{"compound": "amorphous Al2O3 on amorphous In3GaZn2O8", "system": "O atom (bonded to 3 Al at 1.73 to 1.89 Å; 2.9 Å from the defect's centre; 3.2 Å into the amorphous Al2O3 from the interface) at an O vacancy with added N (charge -1; 5.3 Å into the amorphous Al2O3 from the interface) in a stack", "method": "HSE06 ΔSCF", "remark": "atoms' shifts narrowly missed their lab check; one small model of the interface", "defect-induced shift in the O 1s binding energy of the same atom [eV]": -0.46}
{"compound": "amorphous InGaZnO_x (In/Ga/Zn molar ratio 1/2/1)", "system": "In atom (bonded to 5 O; to 6 O without the defect; 2.55 Å from the defect) at an O vacancy holding one H (charge -1; as H on metal; the missing O was bonded to 3 In and 1 Ga; nearest metals Ga at 2.3 Å, In at 2.3 Å, In at 2.4 Å, In at 2.5 Å and Zn at 3.1 Å)", "method": "HSE06 on r2SCAN geometries", "remark": "such values missed their lab check, which had only other elements; a learned potential made the glass; it may ionize in a larger cell; metals trap two of the electrons, and in HSE06 such forms are almost never as stable as charge +1; includes a lasting rearrangement of the glass", "QCC C_Q for In-115 [MHz]": 171}
{"compound": "SiH4* + Cl* → SiH3* + HCl* on Si-terminated C54-TiSi2(111)", "method": "harmonic transition-state theory on rev-vdW-DF2", "remark": "this method missed its lab check on barriers; a pose with a barely broken bond is lower", "lg(kf/s⁻¹) at 200 °C, site-normalised, unit coverages": 2.1, "lg(kf/s⁻¹) at 300 °C, site-normalised, unit coverages": 3.6, "lg(kf/s⁻¹) at 400 °C, site-normalised, unit coverages": 4.6}
{"compound": "metathesis reaction Nb(CH3)3Cl2 + Si2H6 → NbH(CH3)2Cl2 + CH3SiH2SiH3 in the gas phase", "method": "ωB97M-V//ωB97X-D3(BJ)", "remark": "not checked against measurements", "298 K activation enthalpy for the singlet channel measured from the separated-reactant asymptote [kJ/mol]": 109.3}
{"compound": "clean tungsten (110) surface", "system": "reaction Mo(cht)(CO)3 → Mo(cht)(CO)2* + CO* (Mo(cht)(CO)3 = tricarbonyl(cycloheptatriene)molybdenum) at a full inhibitor layer of 3-hexyne (bound by hexyne → C6H9* + ½ H2; 3.4 per nm²), less one molecule per cell,, at a gas pressure of 10 Pa, in a 1.48 nm² simulation cell", "method": "transition-state theory on rev-vdW-DF2//r2SCAN+rVV10", "remark": "not checked against measurements; from a constrained structure, not a true saddle; the rate leaves out the wait in a deeper state, so may be far too fast; the top may be a constrained point on the way into the layer; with estimated vibrations", "activation energy for reaction out of the adsorbed state from the Arrhenius equation at 250 °C [eV]": 0.61, "log10 k_fwd (k_fwd in s⁻¹, adsorbed reactant) at 250 °C": 7.6, "log10 of the reaction probability at 250 °C": -6.9}
{"compound": "transfer of the cyclo[CCHCHCHCHCH] ligand from Ru(cyclo[CCHCHCHCHCH])(chd)* to the Ru(10-11) surface, leaving Ru(chd)*", "system": "chd: 1,3-cyclohexadiene", "method": "rev-vdW-DF2", "TS Ru···C distance (bond cleavage) [angstrom]": 2.44, "abs(ν_imag) at the TS, rigid slab [cm-1]": 30, "Bader charge on the adsorbate in the transition state (net) [e]": -0.57, "ZPE correction to Ea,fwd [eV]": -0.03}
{"compound": "amorphous InGaZnO_x (In/Ga/Zn molar ratio 4/2/3)", "system": "O atom (of a hydroxyl; neighbours In at 2.22 Å (which has 6 O), In at 2.29 Å (6 O), In at 2.36 Å (7 O); H at 0.971 Å; 0.97 Å from the defect) at interstitial H (charge +1; as a hydroxyl; nearest metals In at 2.7 Å, Ga at 2.7 Å, In at 2.8 Å, In at 2.8 Å and Ga at 3.2 Å)", "method": "r2SCAN with half a core hole", "remark": "such values missed their lab check; a learned potential made the glass", "ΔE_onset (O K-edge XAS, relative to the same atom without the defect) [eV]": 2.46, "change in oxygen K-edge X-ray absorption centroid energy from that of the same atom without the defect [eV]": 1.41}
{"compound": "monoclinic HfO2", "space_group": "P21/c", "system": "Co on Hf's site, charge 0, spin 5/2, about C1 symmetry, nucleus: O with 1 Co at 2.13 Å and 2 Hf at 2.22 to 2.25 Å, 2.13 Å from the atom with the most spin", "method": "HSE", "remark": "a lower, rearranged state exists", "site-projected net spin of p character (PAW sphere) [electrons]": 0.732}